formula  space group  case  method  remark  result
alpha-NbO2  -  Br incorporated on the O sublattice, on the 16f site with 3 Nb neighbours at a mean 2.04 Å  DFT-HSE06  a lower state may be missing; this method missed its lab check on levels  FWHM at room temperature of the luminescence from hole capture by a centre of charge 0 0.44 eV
BN  No. 216  W at an interstitial site  DFT-HSE06  a lower state may be missing; not converged with the cell's size; this method missed its lab check on levels  emission bandwidth at room temperature for electron capture by a center of charge +1 0.62 eV
2H-AlN  -  Ta at an interstitial site  DD-RSH-CAM  a lower state may be missing; this method missed its lab check on levels  FWHM at room temperature of the luminescence from hole capture by a centre of charge +2 0.59 eV
zinc-blende InP  -  Ni at an interstitial site  DFT-HSE06  a lower state may be missing; this method missed its lab check on levels  FWHM at room temperature of the luminescence from hole capture by a centre of charge 0 0.27 eV
ordered Hf0.5Zr0.5O2  No. 2  Ta incorporated on the Zr sublattice, an ordered alloy  DFT-HSE06  this method missed its lab check on levels  FWHM at room temperature of the luminescence from hole capture by a centre of charge 0 0.65 eV
GeAsSe  No. 52  Sb incorporated on the Se sublattice  DFT-HSE06  not checked against measurements  FWHM at room temperature of the luminescence from hole capture by a centre of charge -1 0.21 eV
α-Si3N4  No. 159  Ca incorporated on the Si sublattice, on the 6c site with 4 N neighbours at a mean 1.74 Å  DD-RSH-CAM  -  emission bandwidth at room temperature for electron capture by a center of charge -1 0.75 eV
rutile SnO2  -  Cd incorporated on the Sn sublattice  DFT-HSE06  -  emission bandwidth at room temperature for electron capture by a center of charge -1 0.53 eV
YAG (Y3Al5O12)  -  La incorporated on the Al sublattice, on the 16a site with 6 O neighbours at a mean 1.92 Å  DFT-HSE06  a charge may not be stable  emission bandwidth at room temperature for electron capture by a center of charge +1 0.80 eV
4H-SiC  No. 186  Sn incorporated on the C sublattice, on the 2b site with 4 Si neighbours at a mean 1.88 Å  DD-RSH-CAM  -  emission bandwidth at room temperature for electron capture by a center of charge +1 0.44 eV
monoclinic ZrO2  P21/c  interstitial Pd  DD-RSH-CAM  a lower state may be missing; this method missed its lab check on levels  FWHM at room temperature of the luminescence from hole capture by a centre of charge +1 0.77 eV
ferroelectric orthorhombic HfO2  -  Ag incorporated on the Hf sublattice  DFT-HSE06  -  emission bandwidth at room temperature for electron capture by a center of charge -2 0.69 eV
GeSi3  P-4m2  Pd on Si's site, an ordered alloy, on the 1c site with 4 Si neighbours at a mean 2.36 Å  DFT-HSE06  this method missed its lab check on levels  FWHM at room temperature of the luminescence from hole capture by a centre of charge -1 0.21 eV
β-Ga2O3  C2/m  Re on Ga's site, on the 4i site with 6 O neighbours at a mean 2.00 Å  DFT-HSE06  -  emission bandwidth at room temperature for electron capture by a center of charge +2 0.72 eV
diamond (C)  -  substitutional Zr dopant  DD-RSH-CAM  -  emission bandwidth at room temperature for electron capture by a center of charge +1 0.44 eV
zinc-blende ZnTe  -  W incorporated on the Zn sublattice  DD-RSH-CAM  -  emission bandwidth at room temperature for electron capture by a center of charge +1 0.26 eV
zinc-blende BP  F-43m  Co on B's site  DFT-HSE06  this method missed its lab check on levels  FWHM at room temperature of the luminescence from hole capture by a centre of charge -1 0.24 eV
ordered Ga0.125Al0.875N  No. 8  Mo at an interstitial site, an ordered alloy  DD-RSH-CAM  a lower state may be missing; this method missed its lab check on levels  FWHM at room temperature of the luminescence from hole capture by a centre of charge +1 0.58 eV
trigonal LiNbO3  -  Cu at an interstitial site  DD-RSH-CAM  a lower state may be missing; a charge may not be stable; the guest may have taken a host atom's site; this method missed its lab check on levels  emission bandwidth at room temperature for electron capture by a center of charge +3 0.79 eV
trigonal YOF  -  Mo incorporated on the Y sublattice  DD-RSH-CAM  -  emission bandwidth at room temperature for electron capture by a center of charge +2 0.84 eV
α-AlF3  R-3c  Ni on Al's site  DFT-HSE06  this method missed its lab check on levels  emission bandwidth at room temperature for electron capture by a center of charge 0 0.85 eV
wurtzite CdSe  -  Zr incorporated on the Cd sublattice  DD-RSH-CAM  -  FWHM at room temperature of the luminescence from hole capture by a centre of charge +1 0.34 eV
zinc-blende GaP  No. 216  Na incorporated on the Ga sublattice  DD-RSH-CAM  -  emission bandwidth at room temperature for electron capture by a center of charge -1 0.26 eV
ordered In0.125Al0.875N  No. 8  Ag incorporated on the Al sublattice, an ordered alloy, on the 2a site with 4 N neighbours at a mean 1.91 Å  DD-RSH-CAM  -  emission bandwidth at room temperature for electron capture by a center of charge -1 0.52 eV